When VAl (Cmmm) is calculated with r²SCAN, the electron-phonon mass enhancement parameter λ is 0.250 and the electron mean free path at room temperature is 10.05 nm.
When Cu7Ge (Fm-3m) is calculated with r²SCAN, the electron-phonon mass enhancement parameter λ is 0.208 and the electron mean free path at room temperature is 19.36 nm.
When YLaAg (Cmcm) (on the lattice of MgLaY) is calculated with GGA-PBEsol, the electron-phonon mass enhancement parameter λ is 0.704 and the electron mean free path at room temperature is 1.994 nm.
We ran GGA-PBEsol on Mo$_{2}$TaZr (Fm$\bar{3}$m) (on the lattice of ZrTaNb2) and found that its electron-phonon mass enhancement parameter λ is 0.844 and its electron mean free path at room temperature is 3.861 nm.
We ran GGA-PBEsol on Si5C (Imm2) (at 1.5 GPa) (remark: doubtful) and found that its electron-phonon mass enhancement parameter λ is 0.205 and its electron mean free path at room temperature is 12.50 nm.
When ordered Ba$_{0.5}$Sr$_{0.25}$Ca$_{0.25}$ (Cmmm) is calculated with r²SCAN, the electron-phonon mass enhancement parameter λ is 0.268 and the electron mean free path at room temperature is 8.981 nm.
We ran GGA-PBEsol on PtAg2 (Cmcm) and found that its electron-phonon mass enhancement parameter λ is 0.088 and its electron mean free path at room temperature is 44.78 nm.
When AuPd$_{2}$ (Immm) is calculated with GGA-PBEsol, the electron-phonon mass enhancement parameter λ is 0.242 and the electron mean free path at room temperature is 14.68 nm.